## InAlGa2As2Sb2 [Cm]
r²SCAN results
volume: 27.2 A^3/atom

## Ag3Cu2 [P4/nmm], (101) surface, 11.2 Å film
HSE06 results
near-Fermi-level density of states (DOS, window half-width ≈ 0.2 eV): 0.248 states/eV per atom

## CdHg2SeO6 [P-1], (100) surface, 11.9 Å film
r2SCAN+rVV10 results
E_vac − E_VBM: 7.16 eV

## hexagonal La2Cu2GeSn [P-6m2, No. 187], substitutional arsenic impurity at the germanium site (As_Ge), 1 in 4
HISS results
near-Fermi-level density of states (DOS, window half-width ≈ 0.4 eV): 0.391 states/eV per atom

## monoclinic Ti3NbGe5Si3 [P2, No. 3], neutral niobium antisite on the germanium site (Nb_Ge) (next to 8 Ge, 2 Nb, 1 Si and 3 Ti), 36-atom cell, from the pure elements
TM results
remark: doubtful: it includes the strain energy of another functional's geometry
defect formation enthalpy ΔHf: 1.58 eV

## CaCu2Si [R-3m], (11-20) surface, 8.1 Å film
LDA results
remark: doubtful: it includes the strain energy of another functional's geometry
E_surf: 1.37 J/m²

## triclinic AgBSe2 [P-1, No. 2], two-dimensional (2D) nanosheet, 1 layer
LDA results
E_vac − E_VBM: 5.84 eV

## PdNiPtSi2 [Pmc21]
WC results
remark: doubtful: it includes the strain energy of another functional's geometry
mixing enthalpy with respect to P4/mbm PdNi2Si2 and P4/mbm PdPt2Si2: 20.58 meV/atom

## C15 HfMo2, neutral hafnium vacancy (V_Hf), 24-atom cell
r²SCAN results
near-Fermi-level density of states (DOS, window half-width ≈ 0.4 eV): 0.748 states/eV per atom

## Sc5Co2In4 [Pbam], (100) surface, 3.7 Å film
LDA results
remark: doubtful: it includes the strain energy of another functional's geometry
E_surf: 1.43 J/m²

## orthorhombic CsRbNiBi2 [Cmcm, No. 63]
r²SCAN results
volumetric mass density: 6.117 g cm⁻³
avg. NN distance rNN: 3.006 Å
a-axis lattice constant: 7.832 Å
cell parameter along the b axis: 14.49 Å
lattice constant c: 6.650 Å
mean bond length at the Cs site for 2-fold coordination: 3.919 Å

## tetragonal Mg2TiRh4In [P4/mmm, No. 123], neutral indium vacancy (V_In), 32-atom cell, from the pure elements
BLYP results
remark: doubtful: it includes the strain energy of another functional's geometry
defect formation enthalpy ΔHf: 1.94 eV

## monoclinic Lu3ScC2F4 [Cm, No. 8]
HSE06 results
compression modulus: 90 GPa

## tetragonal Hf2TiNi [P4/mmm, No. 123], substitutional niobium impurity at the hafnium site (Nb_Hf), 1 in 16
PBEsol+DMFT results
largest paramagnetic-state d-shell local moment at long times: 0.199 μB
largest unscreened (instantaneous) d-shell local moment: 1.780 μB

## (001) tetragonal NiBi2O6 surface [P4_2/mnm, No. 136], 19.5 Å film
r²SCAN results
near-Fermi-level density of states (DOS, window half-width ≈ 0.2 eV): 0.172 states/eV per atom
spin polarization near EF: -72.74 %

## hexagonal Pt2Si3 [P6_3/mmc, No. 194], substitutional cadmium impurity at the platinum site (Cd_Pt), 1 in 12
PBEsol results
substitution energy: 3.13 eV